compound	space group	system	theory	remark	result
epsilon-InSe	-	+1.5% biaxial strain in the (0001) plane	PET-OMAD-S+D3(BJ) (machine-learned potential)	-	lowest q = 0 optical phonon frequency ν$_{opt}$ (minus sign if imaginary) 24.04 1/cm
Al$_{2}$GaInP$_{4}$	R3m, rhombohedral	-1% biaxial strain in the (0001) plane	GGA-PBEsol	without LO-TO splitting	maximum zone-center phonon frequency (no LO-TO splitting) 461 1/cm